Calculated properties

## clean (0001) surface of ruthenium, tetrakis(dimethylamido)hafnium adsorbed on a full inhibitor layer of methanethiol (bound by MeSH → CH3S* + ½ H2; 6.3 per nm²), less one molecule per cell,, 1.57 nm² of surface per supercell
optB88-vdW//r2SCAN+rVV10 results
remark: not checked against measurements; the inhibitors move aside, over an unknown barrier
molecular E$_{ads}$, negative for exothermic adsorption: -0.55 eV